When trigonal NiCuBi2 [P-3m1] is calculated with r2SCAN meta-GGA, the resistivity times mean free path along worst axis is 17.7 ×10⁻¹⁶ Ω m². When tetragonal LuZrSb [I4/mmm] is calculated with r2SCAN meta-GGA, the resistivity times mean free path along worst axis is 21.9 ×10⁻¹⁶ Ω m² and the spin polarisation of current is 7 %. When monoclinic HfTi5C3 [C2/m] is calculated with r2SCAN meta-GGA, the resistivity times mean free path along worst axis is 18.8 ×10⁻¹⁶ Ω m². When hexagonal Y2Co12Si7 [P-6] is calculated with r2SCAN meta-GGA, the resistivity times mean free path along worst axis is 49.7 ×10⁻¹⁶ Ω m² and the spin polarisation of current is 15 %. We ran r2SCAN meta-GGA on monoclinic V6Cr2Ga [C2/m] and found that its resistivity times mean free path along worst axis is 25.9 ×10⁻¹⁶ Ω m². We ran r2SCAN meta-GGA on trigonal Co2IrSb6 [P-31m] and found that its resistivity times mean free path along worst axis is 23.7 ×10⁻¹⁶ Ω m². When Ca2Os2Ge2C [C2/m] is calculated with r2SCAN meta-GGA, the resistivity times mean free path along worst axis is 60.4 ×10⁻¹⁶ Ω m². When tetragonal ordered Zr0.5Ti1.5Ru [P4/mmm] is calculated with r2SCAN meta-GGA, the resistivity times mean free path along worst axis is 20.3 ×10⁻¹⁶ Ω m². When monoclinic La2CuZn2 [C2/m] is calculated with r2SCAN meta-GGA, the resistivity times mean free path along worst axis is 26.1 ×10⁻¹⁶ Ω m². We ran r2SCAN meta-GGA on orthorhombic LaRh2Si [Cmcm] and found that its resistivity times mean free path along worst axis is 33.6 ×10⁻¹⁶ Ω m². We ran r2SCAN meta-GGA on tetragonal TiFe2Co5 [I4/mmm] and found that its resistivity times mean free path along worst axis is 14.5 ×10⁻¹⁶ Ω m² and its spin polarisation of current is 59 %. When Y2Al2Ge2C [I4/mmm] is calculated with r2SCAN meta-GGA, the resistivity times mean free path along worst axis is 61.7 ×10⁻¹⁶ Ω m². We ran r2SCAN meta-GGA on hexagonal Ni5CuGa3 [P63/mcm] and found that its resistivity times mean free path along worst axis is 12.3 ×10⁻¹⁶ Ω m². When ScZrC [P21/c] is calculated with r2SCAN meta-GGA, the resistivity times mean free path along worst axis is 44.1 ×10⁻¹⁶ Ω m². We ran r2SCAN meta-GGA on orthorhombic Ni2GeP [Pbcm] and found that its resistivity times mean free path along worst axis is 12.7 ×10⁻¹⁶ Ω m². We ran r2SCAN meta-GGA on trigonal Ba3YBi2O9 [P-3m1] and found that its resistivity times mean free path along worst axis is 184 ×10⁻¹⁶ Ω m². When Y5HfAs6 [C2/m] is calculated with r2SCAN meta-GGA, the resistivity times mean free path along worst axis is 37.2 ×10⁻¹⁶ Ω m². When tetragonal Hf2Ni9Zn [P4/mmm] is calculated with r2SCAN meta-GGA, the resistivity times mean free path along worst axis is 37.4 ×10⁻¹⁶ Ω m² and the spin polarisation of current is -5 %. When hexagonal HoAgPb [P63mc] is calculated with r2SCAN meta-GGA, the resistivity times mean free path along worst axis is 130 ×10⁻¹⁶ Ω m². We ran r2SCAN meta-GGA on BaSrZn2 [P4/mmm] and found that its resistivity times mean free path along worst axis is 20.4 ×10⁻¹⁶ Ω m². We ran r2SCAN meta-GGA on monoclinic RhAu2In2Bi2 [C2/m] and found that its resistivity times mean free path along worst axis is 24.8 ×10⁻¹⁶ Ω m². We ran r2SCAN meta-GGA on rhombohedral ordered ScSe0.5S0.5 [R-3m] and found that its resistivity times mean free path along worst axis is 34.5 ×10⁻¹⁶ Ω m². We ran r2SCAN meta-GGA on monoclinic Cr4Mn [C2/m] and found that its resistivity times mean free path along worst axis is 19.5 ×10⁻¹⁶ Ω m². When La2NiPdZn4 [Amm2] is calculated with r2SCAN meta-GGA, the resistivity times mean free path along worst axis is 25.7 ×10⁻¹⁶ Ω m².